MACE-MPA-0 (machine-learned potential) predicts that tetragonal Sc2Ga2As3N (I4/mmm) has a Hill shear modulus of 43.63 GPa, a Young's modulus (Voigt–Reuss–Hill average) of 113.0 GPa, a stiffness matrix element C11 of 171.3 GPa, a stiffness matrix element C12 of 58.03 GPa, a stiffness matrix element C13 of 50.63 GPa and a stiffness matrix element C33 of 168.5 GPa.

WC gives cubic Au3Cu (Pm-3m) a ⟨vF⟩ of 8.235 10⁵ m/s.